{"compound": "rhombohedral Zr2Be17", "space_group": "R-3m", "observed": "Young's modulus = 310 GPa (266 K)", "method": "r²SCAN+rVV10", "shear modulus [GPa]": 152, "Young's modulus [GPa]": 329}
{"compound": "AlB2-type ZrB2", "space_group": "P6/mmm", "method": "RPA on RPBE's orbitals, for r²SCAN's lowest face", "surface energy by the RPA [J/m²]": 3.24}
{"compound": "Ca5Ga2As6", "space_group": "Pbam", "method": "HSE06 hybrid DFT", "theoretical band gap [eV]": 0.71}
{"compound": "hexagonal VCoOs", "space_group": "P63/mmc", "method": "r2SCAN meta-GGA", "bulk modulus [GPa]": 278}